Computed values

At the r2SCAN+rVV10 level, UV2O7(SeO3) (P-1) shows a theoretical density of 4.65 g/cm^3, an energy above the convex hull of competing phases of 51 meV per atom and a cohesive energy of the solid of 5.68 eV/atom.

At the r2SCAN+rVV10 level, tetragonal BaIr2GaAl (No. 129) shows an average volume per atom of 21.4 Å³/atom.

According to r2SCAN+D4, monoclinic V3O7 (No. 14) has a layer exfoliation energy of 18.3 meV Å⁻².

According to r2SCAN, orthorhombic Rh2TlAs2 (No. 38) has a net magnetic moment μ of 0.00 μB/atom.

At the r2SCAN level, Nb2Rh9Te2 (I4mm) shows a heat of formation of -0.47 eV/atom.

At the r2SCAN+rVV10 level, monoclinic LiInHfZrS6(10-1) (No. 5) shows a surface energy σ of 0.60 J/m2.

At the r2SCAN+rVV10 level, Cs2GaAlTe4 (C2/c) shows a shear modulus G of 9 GPa and a Young's modulus E of 24 GPa.

At the r2SCAN level, AcTa3O9 (Pnma) shows a bulk modulus B of 196 GPa.